1. film of Na(110) on Ta-terminated Ta2B(001): r2SCAN+rVV10 work of interfacial separation per unit area 1.55 J/m², min(W_sep, 2γ_metal) 0.53 J/m², contact angle 0 degrees, interfacial separation 2.88 Å
2. monoclinic Pd5B2(11-1) on top of monoclinic ZrTe3(001): r2SCAN+rVV10 interface separation energy 1.18 J/m², minimum distance across the interface d_min 2.60 Å, contact potential difference -0.20 eV